First-principles data

HfZrO4 in Pc, vacancy of Hf, an ordered alloy, in its lowest form at each charge | r2SCAN (remark: not checked against measurements) | relaxation volume in charge state -4 with the Fermi level at the valence band maximum 10.7 Å3 | V_rel (q = -4, EF = CBM) 2.3 Å3 | ∂E^f/∂ε_biax, (001) plane, tensile ε > 0, q = -4, EF = VBM -128 meV/% | strain derivative of the defect formation energy under uniaxial tension along [100], charge state -4, Fermi level at the VBM 37 meV/%
Al in Fm-3m, Ge on Al's site next to a vacancy of Al, in the lowest form on its migration path | PBEsol (remark: this method missed its lab check) | relaxation volume ΔV_rel -4.0 Å3
HfO2 in Pca21, La on Hf's site, in its lowest form at each charge | HSE06 (remark: not checked against measurements) | relaxation volume in charge state -1 with the Fermi level at the valence band maximum 14.3 Å3 | V_rel (q = -1, EF = CBM) 12.9 Å3 | ∂E^f/∂ε_biax, (001) plane, tensile ε > 0, q = -1, EF = VBM -272 meV/% | strain derivative of the defect formation energy under uniaxial tension along [100], charge state -1, Fermi level at the VBM -58 meV/%
monoclinic ZrO2 in P21/c, Sn on Zr's site, in its lowest form at each charge | DD-r²SCAN (remark: not checked against measurements) | relaxation volume in charge state +1 with the Fermi level at the valence band maximum 0.3 Å3 | V_rel (q = +1, EF = CBM) 0.6 Å3
α-Al2O3 in R-3c, C on Al's site next to C on Al's site, in its lowest form at each charge | DD-r²SCAN (remark: not checked against measurements) | relaxation volume in charge state +4 with the Fermi level at the valence band maximum 7.5 Å3 | V_rel (q = +4, EF = CBM) 39.7 Å3
β-Si3N4, N-on-Si antisite defect (N(Si)), energetically preferred configuration in each charge state | HSE06 (remark: not checked against measurements) | relaxation volume in charge state +1 with the Fermi level at the valence band maximum -11.4 Å3 | V_rel (q = +1, EF = CBM) -9.2 Å3 | ∂E^f/∂ε_biax, (001) plane, tensile ε > 0, q = +1, EF = VBM 275 meV/% | dE_f/dε for uniaxial stress ∥ [100] (ε > 0 in tension, q = +1, EF = E_VBM, min. over orientations) 58 meV/% | maximum strain derivative of the defect formation energy over orientations, uniaxial tension along [100], charge state +1, Fermi level at the VBM 97 meV/%
CuAl2 in I4/mcm, N interstitial (N(i)), ground-state configuration, N adjacent to 4 Al | r2SCAN (remark: rough, from a coarse k-mesh) | relaxation volume ΔV_rel 6.4 Å3
A-type La2O3, N-vacancy pair (N(O)–Vac(La)), energetically preferred configuration in each charge state | DD-r²SCAN (remark: not checked against measurements) | relaxation volume in charge state +2 with the Fermi level at the valence band maximum 6.9 Å3 | V_rel (q = +2, EF = CBM) 7.9 Å3 | ∂E^f/∂ε_biax, (001) plane, tensile ε > 0, q = +2, EF = VBM 82 meV/% | dE_f/dε for uniaxial stress ∥ [100] (ε > 0 in tension, q = +2, EF = E_VBM, min. over orientations) 14 meV/% | maximum strain derivative of the defect formation energy over orientations, uniaxial tension along [100], charge state +2, Fermi level at the VBM 17 meV/%
HfSi in Pnma, off-center Cl on Si's site | r2SCAN | defect relaxation volume (192-site supercell) 6.9 Å3 | separation between the defect atom and its nearest Hf neighbour 2.34 angstrom | off-center displacement of the Cl defect atom 0.67 angstrom | Bader charge on the Cl point-defect atom -1.00 e
4H-SiC in P63mc, interstitial P, in the lowest form on its migration path | r2SCAN (remark: a rival form or path lies close; not checked against measurements) | relaxation volume in charge state -1 with the Fermi level at the valence band maximum 23.3 Å3 | V_rel (q = -1, EF = CBM) 23.0 Å3
beta-Ga2O3 in C2/m, F-Li pair (F(O)–Li(Ga)), energetically preferred configuration in each charge state | r2SCAN (remark: not checked against measurements) | relaxation volume in charge state +1 with the Fermi level at the valence band maximum 2.4 Å3 | V_rel (q = +1, EF = CBM) 9.7 Å3
InGaZnO4 in P2/m, Ga on Zn's site next to a vacancy of In, with its cations ordered, in its lowest form at each charge | HSE06 (remark: not checked against measurements) | relaxation volume in charge state -1 with the Fermi level at the valence band maximum -0.3 Å3 | V_rel (q = -1, EF = CBM) -4.0 Å3
Si, C-F pair (C(Si)–F(i)), energetically preferred configuration in each charge state | HSE06 | relaxation volume in charge state -1 with the Fermi level at the valence band maximum -18.5 Å3 | V_rel (q = -1, EF = CBM) -15.6 Å3 | biaxial strain coefficient of the defect formation energy ((001) plane, tensile positive), lowest value over all orientations, charge state -1, Fermi energy at the valence-band edge 141 meV/% | biaxial strain coefficient of the defect formation energy ((001) plane, tensile positive), highest value over all orientations, charge state -1, Fermi energy at the valence-band edge 143 meV/% | dE_f/dε for uniaxial stress ∥ [110] (ε > 0 in tension, q = -1, EF = E_VBM, min. over orientations) 59 meV/% | maximum strain derivative of the defect formation energy over orientations, uniaxial tension along [110], charge state -1, Fermi level at the VBM 73 meV/%
Au, substitutional Sn (Sn(Au)) | RPBE (remark: the same calculation in PBEsol missed its lab check) | relaxation volume ΔV_rel 5.7 Å3 | dE_f/dε for biaxial strain in the (111) plane, tension positive -25 meV/% | ∂E_form/∂ε for [100] uniaxial loading with free lateral relaxation, tensile strain positive -3 meV/%
zinc-blende SiGe in F-43m, P on Ge's site next to interstitial O, an ordered alloy, in its lowest form at each charge | r2SCAN (remark: not checked against measurements) | relaxation volume in charge state +1 with the Fermi level at the valence band maximum 7.4 Å3 | V_rel (q = +1, EF = CBM) 4.6 Å3 | biaxial strain coefficient of the defect formation energy ((001) plane, tensile positive), lowest value over all orientations, charge state +1, Fermi energy at the valence-band edge -58 meV/% | biaxial strain coefficient of the defect formation energy ((001) plane, tensile positive), highest value over all orientations, charge state +1, Fermi energy at the valence-band edge -47 meV/% | dE_f/dε for uniaxial stress ∥ [110] (ε > 0 in tension, q = +1, EF = E_VBM, min. over orientations) -75 meV/% | maximum strain derivative of the defect formation energy over orientations, uniaxial tension along [110], charge state +1, Fermi level at the VBM 20 meV/%
AlN, Si substitutional on N (Si(N)), energetically preferred configuration in each charge state | DD-r²SCAN (remark: not checked against measurements) | relaxation volume in charge state +1 with the Fermi level at the valence band maximum 16.3 Å3 | V_rel (q = +1, EF = CBM) 23.3 Å3 | ∂E^f/∂ε_biax, (001) plane, tensile ε > 0, q = +1, EF = VBM -295 meV/% | dE_f/dε for uniaxial stress ∥ [100] (ε > 0 in tension, q = +1, EF = E_VBM, min. over orientations) -130 meV/% | maximum strain derivative of the defect formation energy over orientations, uniaxial tension along [100], charge state +1, Fermi level at the VBM -54 meV/%
TiSi2 in Fddd, off-center O on Si's site, a < b < c axis setting | r2SCAN | defect relaxation volume (192-site supercell) 3.5 Å3 | separation between the defect atom and its nearest Si neighbour 1.74 angstrom | off-center displacement of the O defect atom 1.30 angstrom | Bader charge on the O point-defect atom -1.50 e
alpha-BeO, beryllium–oxygen divacancy (Vac(Be)–Vac(O)), energetically preferred configuration in each charge state | DD-r²SCAN (remark: not checked against measurements) | relaxation volume in charge state -1 with the Fermi level at the valence band maximum 2.7 Å3 | V_rel (q = -1, EF = CBM) -5.4 Å3 | ∂E^f/∂ε_biax, (001) plane, tensile ε > 0, q = -1, EF = VBM -127 meV/% | dE_f/dε for uniaxial stress ∥ [100] (ε > 0 in tension, q = -1, EF = E_VBM, min. over orientations) -49 meV/% | maximum strain derivative of the defect formation energy over orientations, uniaxial tension along [100], charge state -1, Fermi level at the VBM -47 meV/%
alpha-quartz SiO2, Li interstitial (Li(i)), energetically preferred configuration in each charge state | r2SCAN (remark: not checked against measurements) | relaxation volume in charge state +1 with the Fermi level at the valence band maximum 4.6 Å3 | V_rel (q = +1, EF = CBM) 19.5 Å3 | ∂E^f/∂ε_biax, (001) plane, tensile ε > 0, q = +1, EF = VBM -26 meV/% | dE_f/dε for uniaxial stress ∥ [100] (ε > 0 in tension, q = +1, EF = E_VBM, min. over orientations) -17 meV/% | maximum strain derivative of the defect formation energy over orientations, uniaxial tension along [100], charge state +1, Fermi level at the VBM -8 meV/%
Ge, Fe interstitial (Fe(i)), energetically preferred configuration in each charge state | HSE06 | relaxation volume in charge state +1 with the Fermi level at the valence band maximum 9.5 Å3 | V_rel (q = +1, EF = CBM) 17.6 Å3 | ∂E^f/∂ε_biax, (001) plane, tensile ε > 0, q = +1, EF = VBM -56 meV/% | dE_f/dε for uniaxial stress ∥ [110] (ε > 0 in tension, q = +1, EF = E_VBM, min. over orientations) -31 meV/% | maximum strain derivative of the defect formation energy over orientations, uniaxial tension along [110], charge state +1, Fermi level at the VBM -24 meV/%
Si2N2O in Cmc21, F on O's site next to O on N's site, in its lowest form at each charge | HSE06 (remark: not checked against measurements) | relaxation volume in charge state -2 with the Fermi level at the valence band maximum 4.9 Å3 | V_rel (q = -2, EF = CBM) -13.7 Å3 | ∂E^f/∂ε_biax, (001) plane, tensile ε > 0, q = -2, EF = VBM 31 meV/% | strain derivative of the defect formation energy under uniaxial tension along [100], charge state -2, Fermi level at the VBM -122 meV/%
MgO, B-B pair (B(Mg)–B(Mg)), energetically preferred configuration in each charge state | DD-r²SCAN (remark: not checked against measurements) | relaxation volume in charge state 0 2.8 Å3 | biaxial strain coefficient of the defect formation energy ((001) plane, tensile positive), lowest value over all orientations, charge state 0 -51 meV/% | upper bound over defect orientations of the formation energy change per unit tensile biaxial strain in the (001) plane, defect charge 0 -39 meV/% | dE_f/dε for uniaxial stress ∥ [110] (ε > 0 in tension, q = 0, min. over orientations) -127 meV/% | strain derivative of the defect formation energy for uniaxial stress along [110] (tensile strain positive), charge state 0, maximum over defect orientations 90 meV/%
B20 CoSi in P2_13, Au substitutional on Co (Au(Co)) | RPBE (remark: not checked against measurements) | relaxation volume ΔV_rel 9.9 Å3 | dE_f/dε for biaxial strain in the (001) plane, tension positive -156 meV/% | ∂E_form/∂ε for [100] uniaxial loading with free lateral relaxation, tensile strain positive -56 meV/%
B31 NiSi, He interstitial (He(i)), at the global minimum of its migration energy profile | PBEsol (remark: not checked against measurements) | relaxation volume ΔV_rel 6.7 Å3